Simulation summary

rev-vdW-DF2 gives an ordered monolayer of the silanetriol C10H7F17O3Si (O-H* + R-Si(OH)3 → O-Si(OH)2R* + H2O, R = 1H,1H,2H,2H-perfluorodecyl) on hydroxylated α-Al2O3(1-102), with 4.1 terminal OH and 4.1 bridging OH per nm² (2.74 molecules per nm², 2 per cell) (remark: this kind of calculation missed its lab check; such tilts were far too large; the silanes aren't cross-linked) a mean tilt angle θ of the tails relative to the surface normal of 44 °.
rev-vdW-DF2 gives an ordered monolayer of the carboxylic acid C13H10O2 (R-COOH → RCOO* + ½ H2, R = biphenyl-4-yl) on bare Ta(110) (3.72 molecules per nm², 2 per cell) (remark: this kind of calculation missed its lab check; such tilts were far too large; a carboxylate has bent over, and binds through its carbon too) a mean tilt angle θ of the tails relative to the surface normal of 29 °.